- Al₂LaO₆Ti in No. 155: DFT (PBE) crystal density 5.348 g/cm³, mean nearest-neighbour (NN) spacing 1.968 Å, lattice constant a 5.261 Å, c-axis length 13.09 Å, average of the 3 shortest interatomic distances from the Ti site 2.041 Å
- Al₁₂AsBiP₆Sb₄ in No. 8: DFT (PBEsol) crystal density 3.653 g/cm³, mean nearest-neighbour (NN) spacing 2.441 Å, lattice constant a 13.63 Å, b-axis length 12.26 Å, c-axis length 7.075 Å, angle β between the conventional lattice vectors a and c 99.98 degrees
- Au₅In₃O₄ in No. 12, at 5 GPa: DFT (PBE) crystal density 11.68 g/cm³, mean nearest-neighbour (NN) spacing 2.221 Å, average of the 2 shortest interatomic distances from the Au site 2.379 Å
- ScP2S4Cl in P4/mmm: r2SCAN meta-GGA crystal density 2.512 g/cm³, mean nearest-neighbour (NN) spacing 2.363 Å, lattice constant a 4.501 Å, c-axis length 8.831 Å, average of the 2 shortest interatomic distances from the Cl site 2.344 Å